Crystal  Case  Functional  Remark  Impurity segregation energy with respect to the substitutional position in bulk Rh (negative = attractive) [eV]
Ta solute atom in the Σ7 (321)/[-111] symmetric tilt GB in face-centred cubic Rh  solute on the Rh site 1.9 Å away from the interface plane, boundary area of 0.81 nm² per solute atom  r2SCAN meta-GGA  this method missed its lab check  -0.06